DFT results

At the HSE06 on r²SCAN geometries level, a Zn atom (neighbours O at 1.89, 1.92, 2.03 and 2.13 Å; H at 1.80 Å; nearest metal Zn at 2.94 Å; 1.8 Å from the defect) at interstitial H (charge 0; as H on metal; nearest metals Zn at 1.8 Å, In at 2.0 Å, Zn at 3.1 Å, In at 3.1 Å and Zn at 3.1 Å) in amorphous oxide with a metal composition of In:Ga:Zn = 4:2:3 (remark: a learned potential made the glass; the structure isn't a minimum in HSE06; this form is never the stable one in HSE06) shows a s-like net spin within the atom's PAW radius of -0.015 electrons, an on-site p spin magnetisation within the PAW radius of -0.010 electrons and a d spin density integrated over the atom's PAW sphere of 0.081 electrons.